| Formula | Symmetry | Case | Theory | Remark | Result |
|---|---|---|---|---|---|
| NbW₂ | I4/mmm | +1.6% (001) biaxial strain, out-of-plane dimension fixed | GGA-PBE | - | density of states within about 0.2 eV of the Fermi energy 0.433 states/eV per atom; mean in-plane normal stress in the tension-positive convention 8.895 GPa |
| Ge2Si | C2/m | - | GFN1-xTB (tight binding) | - | computed minimum direct band gap 0.747 eV |
| NaSbOSe | R3m | - | GGA-PBEsol | - | average electron effective mass 0.30 m_e |
| Mg₃SeTe₂ | I4̄m2 | - | GGA-PBEsol | - | static relative permittivity 7.8 |
| CsBiO3 | Pm-3m | -1.6% uniaxial strain along [001] | PET-OMat-S (machine-learned potential) | - | E_strain 2.364 meV atom⁻¹; uniaxial normal stress (compression negative) -2.823 GPa |
| NbS2 | Pa-3 | at 8 GPa | GFN1-xTB (tight binding) | - | density of states within about 0.4 eV of the Fermi energy 2.054 states/eV per atom; enthalpy difference with respect to the 2H (trigonal prismatic) structure 43.96 meV atom⁻¹ |
| CrMoN₂ | P4/mmm | - | GGA-PBEsol | - | total magnetic moment per atom 0.48 μB/atom |
| ZrTi₃O₈ | Cm | (100)-plane biaxial strain: -1% | revPBE | doubtful | average electron effective mass 2.01 m_e |
| Ga₃AlN₄ | R3̄m | - | r²SCAN | - | G_Hill 174.4 GPa; isotropic Young's modulus in the Voigt–Reuss–Hill (VRH) scheme 425.4 GPa; elastic stiffness coefficient c11 542.5 GPa; elastic stiffness coefficient c12 132.9 GPa; elastic stiffness coefficient c13 81.92 GPa |
| CdSc2S4 | Fd-3m | - | GGA-PBEsol | without LO-TO splitting | highest optical phonon frequency at Γ 372 1/cm |
| hcp Pt | P63/mmc | - | r²SCAN | - | density of states within about 0.2 eV of the Fermi energy 1.541 states/eV per atom; mean magnitude of the group velocity on the Fermi surface 3.901 10⁵ m/s |
| SnSi3C4 | P3m1 | - | GW (G0W0 from PBEsol) | - | computed minimum direct band gap 3.376 eV |
| Ge | Ia-3 | - | revPBE | - | density of states within about 0.2 eV of the Fermi energy 0.192 states/eV per atom |
| Sr3Nb2ZrO9 | P-3m1 | - | WC | - | enthalpy of formation -3.20 eV/atom |
| Cd₃CSe | Pmmm | - | MACE-MPA-0 (machine-learned potential) | doubtful: it relaxed to a cell whose proportions differ from the given one's by over 8% | G_Hill 10.21 GPa; isotropic Young's modulus in the Voigt–Reuss–Hill (VRH) scheme 28.67 GPa |
| Fe2PtPd | I4/mmm | - | GGA-PBEsol | - | enthalpy of formation -0.13 eV/atom |